Simulation summary

According to r²SCAN, Ag9Cu3Sn4 (Pm) (remark: doubtful: the k-mesh, or the interpolation on it, may be too coarse) has a DOS within ~0.4 eV of EF of 0.277 states/eV per atom. At the r²SCAN level, a neutral Zr-on-Sc antisite (ZrSc) in FeScZr2 (P4mm) (32-atom cell) shows an average displacement of first-nearest-neighbor atoms away from the defect site of -0.015 Å and a max. displacement of host atoms of 0.044 Å. According to rMS-RPBEl, a Bi atom occupying a Pr lattice site (BiPr) in KPrS2 (R-3m) (1 in 7) (remark: doubtful: the cells may be in different spin or electronic states, so their differences needn't come from the stated change) has a DOS within ~0.4 eV of EF of 0.330 states/eV per atom. According to HSE, the (100) surface of BeZn3Te4 (I-42m) (14.9 Å film) has a theoretical bandgap of 1.8 eV. When ZrS3 (P21/m) is measured, the optical gap is 2.17 eV (monoclinic, single crystal, optical transmission). According to HSE06+D3(BJ), zirconium trisulfide (P21/m) has a theoretical largest Eg near the Fermi energy of 1.964 eV and a theoretical ε(lowest unoccupied) − ε(highest occupied) of 1.964 eV. At the HSE level, Cl2PdSe6 (P21/c) shows a theoretical largest Eg near the Fermi energy of 1.931 eV and a theoretical ε(lowest unoccupied) − ε(highest occupied) of 1.931 eV. According to MS-PBEl, Pt12SiGe3 (Cm) (remark: doubtful: it includes the strain energy of another functional's geometry) has a ΔEf of -0.4 eV per atom. At the r2SCAN+rVV10 level, a neutral vacant Pb site (VPb) (site 1 of 2) in Pb3S4Sr (Cmmm) (32-atom cell, from the pure elements) shows an E_form of 3.3 eV.